First-principles data

ωB97M-V//ωB97X-D3(BJ) run on MoH(O)2Cl + AlH3 → MoH2(O)2 + AlH2Cl (gas-phase ligand exchange) (remark: not checked against measurements) finished: ΔHr(T = 298 K) = -17.1 kJ/mol, free enthalpy of reaction ΔrG at 100 °C and 1 bar = -19.3 kJ/mol, free enthalpy of reaction ΔrG at 200 °C and 1 bar = -19.9 kJ/mol, free enthalpy of reaction ΔrG at 300 °C and 1 bar = -20.4 kJ/mol, free enthalpy of reaction ΔrG at 400 °C and 1 bar = -20.9 kJ/mol
PW6B95-D3(BJ)//ωB97X-D3(BJ) run on MoH2Cl2 + SiH4 → MoH3Cl + SiH3Cl (gas-phase ligand exchange) (remark: not checked against measurements) finished: ΔHr(T = 298 K) = 68.3 kJ/mol
ωB97M-V//ωB97X-D3(BJ) run on gas-phase abstraction ScCp2Cl + GeH3 → ScCp2 + GeH3Cl (remark: this method missed its lab check on transition metals' reaction enthalpies) finished: ΔHr(T = 298 K) = 72.5 kJ/mol, free enthalpy of reaction ΔrG at 100 °C and 1 bar = 71.3 kJ/mol, free enthalpy of reaction ΔrG at 200 °C and 1 bar = 71.5 kJ/mol, free enthalpy of reaction ΔrG at 300 °C and 1 bar = 71.9 kJ/mol, free enthalpy of reaction ΔrG at 400 °C and 1 bar = 72.4 kJ/mol
r2SCAN-D4//ωB97X-D3(BJ) run on gas-phase reaction MoH2Cp2 + Si(OCH3)(OSiH3)3 → MoH(CH3O)Cp2 + SiH(OSiH3)3, second reactant: a molecular model of a methoxy group; surface modeled: silica (remark: not checked against measurements) finished: ΔHr(T = 298 K) = 130.0 kJ/mol
PBE0-D3(BJ)//ωB97X-D3(BJ) run on the gas-phase oxidative addition Ru(acac)2(CO) + CH3OH → RuH(CH3O)(acac)2(CO), acac: acetylacetonate (remark: the same calculation in ωB97M-V missed its lab check on transition metals' reaction enthalpies; a species has a lower, rearranged form) finished: ΔHr(T = 298 K) = 94.1 kJ/mol
PBE0-D3(BJ)//ωB97X-D3(BJ) run on the gas-phase protolysis MoH2(EtCp)2 + HCl → MoH2(EtCp)Cl + EtCpH, EtCpH: 1-ethylcyclopentadiene (remark: the same calculation in ωB97M-V missed its lab check on transition metals' reaction enthalpies) finished: ΔHr(T = 298 K) = 127.0 kJ/mol
PW6B95-D3(BJ)//ωB97X-D3(BJ) run on Rh(CH2CHCH2)3 + TiCl4 → Rh(CH2CHCH2)2Cl + Ti(CH2CHCH2)Cl3 (gas-phase ligand exchange) (remark: not checked against measurements) finished: ΔHr(T = 298 K) = 77.1 kJ/mol
r2SCAN-D4//ωB97X-D3(BJ) run on the gas-phase protolysis WOClI3 + HI → WOI4 + HCl (remark: the same calculation in ωB97M-V missed its lab check on transition metals' reaction enthalpies) finished: ΔHr(T = 298 K) = 10.6 kJ/mol
ωB97M-V//ωB97X-D3(BJ) run on the gas-phase protolysis Ta(CH3O)(CH3)2Cl2 + CH3OH → Ta(CH3O)2(CH3)Cl2 + CH4 (remark: this method missed its lab check on transition metals' reaction enthalpies) finished: ΔHr(T = 298 K) = -167.5 kJ/mol, free enthalpy of reaction ΔrG at 100 °C and 1 bar = -154.3 kJ/mol, free enthalpy of reaction ΔrG at 200 °C and 1 bar = -150.4 kJ/mol, free enthalpy of reaction ΔrG at 300 °C and 1 bar = -146.4 kJ/mol, free enthalpy of reaction ΔrG at 400 °C and 1 bar = -142.2 kJ/mol
rev-vdW-DF2//PBE0-D3(BJ) run on gas-phase reaction Zn(C2H5)2 → ZnH(C2H5) + C2H4 (remark: the same calculation in ωB97M-V missed its lab check) finished: ΔHr(T = 298 K) = 96.9 kJ/mol
PBE0-D3(BJ)//ωB97X-D3(BJ) run on the gas-phase protolysis Pt(MeCp)(CH3)(OH)2 + H2O → Pt(MeCp)(OH)3 + CH4 (remark: the same calculation in ωB97M-V missed its lab check on transition metals' reaction enthalpies) finished: ΔHr(T = 298 K) = 26.4 kJ/mol
ωB97M-V//ωB97X-D3(BJ) run on gas-phase reaction Pt(CH3)F(CO)2 + HF → PtF2(CO)2 + CH4 (remark: this method missed its lab check on transition metals' reaction enthalpies) finished: ΔHr(T = 298 K) = 0.5 kJ/mol, free enthalpy of reaction ΔrG at 100 °C and 1 bar = 6.2 kJ/mol, free enthalpy of reaction ΔrG at 200 °C and 1 bar = 7.4 kJ/mol, free enthalpy of reaction ΔrG at 300 °C and 1 bar = 8.8 kJ/mol, free enthalpy of reaction ΔrG at 400 °C and 1 bar = 10.2 kJ/mol
r2SCAN-D4//ωB97X-D3(BJ) run on gas-phase reaction RhCl3 + CH3CH2OH → Rh(CH3CH2O)Cl2 + HCl (remark: the same calculation in ωB97M-V missed its lab check on transition metals' reaction enthalpies; a ground state's spin is unsure) finished: ΔHr(T = 298 K) = -5.7 kJ/mol
r2SCAN-D4//ωB97X-D3(BJ) run on RuOF4 + GeH4 → RuH(O)F3 + GeH3F (gas-phase ligand exchange) (remark: not checked against measurements; a species has a lower, rearranged form) finished: ΔHr(T = 298 K) = -64.5 kJ/mol
CCSD(T)//ωB97X-D3(BJ) run on TaHCl4 + BH3 → TaH2Cl3 + BH2Cl (gas-phase ligand exchange) (remark: not checked against measurements) finished: ΔHr(T = 298 K) = 47.8 kJ/mol
PW6B95-D3(BJ)//ωB97X-D3(BJ) run on gas-phase oxidative addition Ru(chd)(CO)2 + GeH4 → RuH(GeH3)(chd)(CO)2, chd: 1,3-cyclohexadiene (remark: the same calculation in ωB97M-V missed its lab check on transition metals' reaction enthalpies; a species has a lower, rearranged form) finished: ΔHr(T = 298 K) = -96.4 kJ/mol
ωB97M-V//ωB97X-D3(BJ) run on silylation channel of the gas-phase ReCl5 + SiH2Cl2 reaction leading to Re(SiHCl2)Cl4 + HCl (remark: not checked against measurements; strong spin-orbit coupling is left out; an atom bridges the metal and another atom in the product) finished: ΔHr(T = 298 K) = 28.6 kJ/mol, free enthalpy of reaction ΔrG at 100 °C and 1 bar = 31.9 kJ/mol, free enthalpy of reaction ΔrG at 200 °C and 1 bar = 33.4 kJ/mol, free enthalpy of reaction ΔrG at 300 °C and 1 bar = 34.8 kJ/mol, free enthalpy of reaction ΔrG at 400 °C and 1 bar = 36.2 kJ/mol
r2SCAN-D4//ωB97X-D3(BJ) run on gas-phase protolysis MoH2(EtCp)2 + HI → MoH2(EtCp)I + EtCpH, EtCpH: 1-ethylcyclopentadiene (remark: the same calculation in ωB97M-V missed its lab check on transition metals' reaction enthalpies) finished: ΔHr(T = 298 K) = 118.4 kJ/mol
ωB97M-V//ωB97X-D3(BJ) run on gas-phase reaction GeCl4 + CH3CH(CH3)OH → GeCl3OCH(CH3)2 + HCl finished: ΔHr(T = 298 K) = 12.5 kJ/mol, free enthalpy of reaction ΔrG at 100 °C and 1 bar = 19.9 kJ/mol, free enthalpy of reaction ΔrG at 200 °C and 1 bar = 22.6 kJ/mol, free enthalpy of reaction ΔrG at 300 °C and 1 bar = 25.5 kJ/mol, free enthalpy of reaction ΔrG at 400 °C and 1 bar = 28.3 kJ/mol
r2SCAN-D4//ωB97X-D3(BJ) run on homogeneous gas reaction MoO2Cl2 + GeH3 → MoO2Cl + GeH3Cl (abstraction route) (remark: the same calculation in ωB97M-V missed its lab check on transition metals' reaction enthalpies) finished: ΔHr(T = 298 K) = 27.6 kJ/mol
PBE0-D3(BJ)//ωB97X-D3(BJ) run on MoO(CH3)2Cl2 + Al(CH3)3 → MoO(CH3)3Cl + Al(CH3)2Cl (gas-phase ligand exchange) (remark: not checked against measurements) finished: ΔHr(T = 298 K) = -53.8 kJ/mol
CCSD(T)//ωB97X-D3(BJ) run on gas-phase protolysis Si(CH3)3(N(CH3)2) + CH3C(O)OH → Si(CH3)3(OC(CH3)(O)) + HN(CH3)2 finished: ΔHr(T = 298 K) = -49.2 kJ/mol
PW6B95-D3(BJ)//ωB97X-D3(BJ) run on gas-phase oxidative addition Mo(EtCp)2 + H2 → MoH2(EtCp)2 (remark: the same calculation in ωB97M-V missed its lab check on transition metals' reaction enthalpies) finished: ΔHr(T = 298 K) = -111.5 kJ/mol